{"formula": "Rb2Li2ThO4", "sg": "C2/m", "case": "+1.5% biaxial strain in the (010) plane", "xc": "PBEsol", "mean atomic volume [Å^3/atom]": 16.3}
{"formula": "Ga3P2As", "sg": "Imm2", "xc": "r²SCAN", "remark": "without LO-TO splitting", "highest optical phonon frequency at Γ [cm^-1]": 377}